formula, space group, system, theory, remark, result
GaAlN2, "P3m1, trigonal", "neutral vacancy on the nitrogen sublattice (next to 4 Al), under +1.6% of biaxial strain in the (0001) plane, 32-atom cell", DFT (PBEsol), doubtful, net μ_spin per cell 0.235 Bohr magnetons; highest spin magnetic moment among all atomic sites 0.014 Bohr magnetons
WSBr(001) surface, "F-43m, cubic", 5.0 Å film, PW91, doubtful: it includes the strain energy of another functional's geometry, γ_surf 0.4 J/m²
cristobalite-like GeSe2(110) surface, "I-42d, tetragonal", 12.2 Å film, DFT (PBEsol), -, electron affinity χ 4.7 eV
Sn3SSeTe, "P3m1, trigonal", -, optB86b-vdW, doubtful: it includes the strain energy of another functional's geometry, ΔE_f -0.5 eV per atom